Calculated properties

| Crystal | System | Method | Remark | Stable charge with the Fermi level at the VBM of amorphous InGa3Zn2O8 [e] | Stable charge with the Fermi level at the CBM of amorphous InGa3Zn2O8 [e] |
|---|---|---|---|---|---|
| In_Hf near the a-HfO$_2$/a-InGa$_3$Zn$_2$O$_8$ interface | 6-coordinated site (all O) in amorphous HfO$_2$, 0.4 Å away from interface 1 | TASK | one site in one model; shallow levels aren't counted | 1 | -1 |
| interstitial chlorine near the interface between amorphous Al$_2$O$_3$ and the underlying amorphous InGa$_3$Zn$_2$O$_8$ | a-InGa$_3$Zn$_2$O$_8$, 1.3 Å from interface 2, neighbours 1 Ga + 1 In + 1 Zn at q = +1, 1 Ga + 1 Zn at q = -1 | DFT (r2SCAN) | one site in one model; shallow levels aren't counted; includes a wider rearrangement of the stack; the defect moves or rebonds away from this site | 1 | -1 |